Calculated properties

Q: What does rev-vdW-DF2 give for an ordered monolayer of the alkyne C20H38 (R-C≡CH → RCC* + ½ H2, R = octadecyl) on unfunctionalized NiAl(110) (3.46 molecules/nm², 2 per cell)?
A: The count of tail torsion angles in the gauche state is 0 per cell, the average number of bonds to the surface is 4.5 per molecule, the average adsorbate–substrate bond length d(C–Ni) is 2.01 Å and the average adsorbate–substrate bond length d(C–Al) is 2.27 Å.

Q: What does rev-vdW-DF2 give for an ordered monolayer of the alkene C20H40 (Si-H* + R-CH=CH2 → Si-CH2CH2R*, R = octadecyl) on Si(110) surface whose outermost atoms are each bonded to one terminal H (3.19 molecules/nm², 2 per cell)?
A: The count of tail torsion angles in the gauche state is 0 per cell, the average number of bonds to the surface is 1 per molecule and the average adsorbate–substrate bond length d(C–Si) is 1.92 Å.

Q: What does rev-vdW-DF2 give for an ordered monolayer of the carboxylic acid C5H10O2 (R-COOH → RCOO* + ½ H2, R = butyl) on unfunctionalized ZrN(100) (4.77 molecules/nm², 1 per cell)?
A: The count of tail torsion angles in the gauche state is 0 per cell, the average number of bonds to the surface is 2 per molecule and the average adsorbate–substrate bond length d(O–Zr) is 2.20 Å.

Q: What does rev-vdW-DF2 give for an ordered monolayer of the alcohol C12H26O (R-OH → RO* + H*, R = dodecyl, H* on a surface anion) on unfunctionalized MgO(100) (4.55 molecules/nm², 2 per cell) (remark: protons moved, so the layer isn't quite the equation's product)?
A: The count of tail torsion angles in the gauche state is 0 per cell, the average number of bonds to the surface is 1 per molecule and the average adsorbate–substrate bond length d(O–Mg) is 2.08 Å.

Task: estimate the rev-vdW-DF2 result for an ordered monolayer of the phosphonic acid C12H27O3P (R-PO(OH)2 → RPO3* + H2, R = dodecyl) on bare (111)-oriented platinum surface (5 molecules/nm², 1 per cell).
Answer: count of tail torsion angles in the gauche state 0 per cell, average number of bonds to the surface 3 per molecule and average adsorbate–substrate bond length d(O–Pt) 2.06 Å

Q: What does rev-vdW-DF2 give for an ordered monolayer of the amine C4H11N (R-NH2 → RNH2*, R = butyl) on bare Nb(110) (4.34 molecules per nm², 1 per cell)?
A: The count of tail torsion angles in the gauche state is 0 per cell, the average number of bonds to the surface is 1 per molecule and the d(N_mol–Nb_surf) is 2.36 Å.

Task: estimate the rev-vdW-DF2 result for an ordered monolayer of the carboxylic acid C11H5F17O2 (R-COOH → RCOO* + ½ H2, R = 1H,1H,2H,2H-perfluorodecyl) on bare CoSi2(111), ending in a Si-Co-Si trilayer (3.28 molecules/nm², 2 per cell).
Answer: count of tail torsion angles in the gauche state 0 per cell, average number of bonds to the surface 2 per molecule, average adsorbate–substrate bond length d(O–Si) 1.83 Å and d(O_mol–Co_surf) 2.01 Å

Q: What does rev-vdW-DF2 give for an ordered monolayer of the carboxylic acid C9H18O2 (R-COOH → RCOO* + H*, R = octyl, H* on a surface anion) on uncovered (110) surface of TiO2 with the rutile structure (3.49 molecules/nm², 2 per cell) (remark: sensitive to the slab's thickness)?
A: The count of tail torsion angles in the gauche state is 0 per cell, the average number of bonds to the surface is 1.5 per molecule and the average adsorbate–substrate bond length d(O–Ti) is 2.07 Å.

Task: estimate the rev-vdW-DF2 result for an ordered monolayer of the sulfonic acid C10H5F17O3S (R-SO3H → RSO3* + ½ H2, R = 1H,1H,2H,2H-perfluorodecyl) on bare (100)-oriented copper surface (2.63 molecules/nm², 1 per cell).
Answer: count of tail torsion angles in the gauche state 0 per cell, average number of bonds to the surface 4 per molecule and average adsorbate–substrate bond length d(O–Cu) 2.22 Å

Task: estimate the rev-vdW-DF2 result for an ordered monolayer of the amine C18H39N (R-NH2 → RNH2*, R = octadecyl) on bare (111)-oriented aluminum surface (4.15 molecules/nm², 2 per cell).
Answer: count of tail torsion angles in the gauche state 0 per cell, average number of bonds to the surface 1 per molecule and average adsorbate–substrate bond length d(N–Al) 2.15 Å

Q: What does rev-vdW-DF2 give for an ordered monolayer of the phosphonic acid C11H23O3P (R-PO(OH)2 → RPO3H* + ½ H2, R = undec-10-enyl) on unfunctionalized RuAl(110) (3.99 molecules/nm², 1 per cell) (remark: r2SCAN+rVV10's magnetism here may be an artefact)?
A: The count of tail torsion angles in the gauche state is 0 per cell, the average number of bonds to the surface is 2 per molecule, the d(O_mol–Al_surf) is 1.89 Å and the d(O_mol–Ru_surf) is 2.22 Å.

Task: estimate the rev-vdW-DF2 result for an ordered monolayer of the phosphonic acid C6H6F9O3P (R-PO(OH)2 → RPO3H* + ½ H2, R = 1H,1H,2H,2H-perfluorohexyl) on bare (111)-oriented rhodium surface (2.3 molecules/nm², 1 per cell).
Answer: count of tail torsion angles in the gauche state 0 per cell, average number of bonds to the surface 2 per molecule and average adsorbate–substrate bond length d(O–Rh) 2.10 Å

Q: What does rev-vdW-DF2 give for an ordered monolayer of the silanetriol C12H25F3O3Si (O-H* + R-Si(OH)3 → O-Si(OH)2R* + H2O, R = 12,12,12-trifluorododecyl) on hexagonal 4H-SiC(0001) with one OH per top-layer Si (4.07 molecules/nm², 1 per cell) (remark: on the hexagonally stacked one of this polytype's two terraces; the silanes aren't cross-linked)?
A: The count of tail torsion angles in the gauche state is 0 per cell, the average number of bonds to the surface is 1 per molecule and the d(Si_mol–O_surf) is 1.65 Å.

Q: What does rev-vdW-DF2 give for an ordered monolayer of the carboxylic acid C12H22O2 (R-COOH → RCOO* + ½ H2, R = undec-10-enyl) on bare (0001)-oriented cobalt surface (4.76 molecules/nm², 1 per cell)?
A: The count of tail torsion angles in the gauche state is 0 per cell, the average number of bonds to the surface is 2 per molecule and the average adsorbate–substrate bond length d(O–Co) is 1.98 Å.

Task: estimate the rev-vdW-DF2 result for an ordered monolayer of the carboxylic acid C5H10O2 (R-COOH → RCOO* + H*, R = butyl, H* on a surface anion) on uncovered (110) surface of SnO2 with the rutile structure (4.66 molecules/nm², 2 per cell) (remark: sensitive to the slab's thickness; not every molecule is bonded to the surface; protons moved, so the layer isn't quite the equation's product).
Answer: count of tail torsion angles in the gauche state 0 per cell, average number of bonds to the surface 1 per molecule and average adsorbate–substrate bond length d(O–Sn) 2.17 Å

Task: estimate the rev-vdW-DF2 result for an ordered monolayer of the sulfonic acid C10H5F17O3S (R-SO3H → RSO3* + H*, R = 1H,1H,2H,2H-perfluorodecyl, H* on a surface anion) on alpha-phase Al2O3 with a clean exposed (1-102) plane (2.05 molecules/nm², 1 per cell).
Answer: count of tail torsion angles in the gauche state 1 per cell, average number of bonds to the surface 2 per molecule and average adsorbate–substrate bond length d(O–Al) 1.88 Å